bare (001) surface of monoclinic HfO2, B atom (in BH2; bonded to 2 H, and to O of the surface) of reacted B2H6 (split into BH2 (on Hf and O) and BH4 (on Hf)), at a coverage of 0.95/nm² by r²SCAN+rVV10 (remark: the surface is metastable, as it has a lower form; other products may be lower) => length of the shortest boron–hydrogen bond 1.19 Å, longest B–H bond length 1.23 Å, B–O bond length to the surface 1.35 Å, height relative to the topmost heavy atom of the surface before adsorption 1.3 Å
near-interfacial V_Si center in a HfO2-on-Si(001) stack, 0.3 Å into the Si from interface 2, the lower (001) face of Si against HfO2, at a site bonded to 2 O + 2 Si by hybrid DFT (HSE06) (remark: one site in one model; the defect moves or rebonds away from this site; includes a wider rearrangement of the stack; this method missed its lab check) => Hubbard U of the defect level, U_eff, with q = +1 as the middle charge state -2.24 eV, Hubbard U of the defect level, U_eff, with q = 0 as the middle charge state 2.25 eV
RuSi (Pm-3m), Na_{i} migration by PBEsol on r²SCAN geometries (remark: not checked against measurements) => migration energy for three-dimensional diffusion 2.84 eV, solution energy at the highest saddle point, relative to bulk Na 10.67 eV
hydroxylated α-Al2O3(0001) slab bearing 15.3 bridging OH per square nanometer of surface, band of the Si-O stretch of O bonded to two Al and Si (mixed with the bend of OH bonded to two Al; skeletal bend at Si bonded to three C and O; one mode per cell) at the reacting site before the step O-SiMe3* + AlMe3 → O-AlMe2* + SiMe4 (earlier: SiMe3(NMe2) binds at O-H and loses NMe2 as HNMe2), lateral cell size 1.4 nm² by r²SCAN+rVV10 => d_avg of the bonds involved in the stretching mode 1.650 Å, Cartesian force constant of the bonded pair projected onto the bond axis 22.7 eV/Å², contribution of the assigned motion to the band 35 %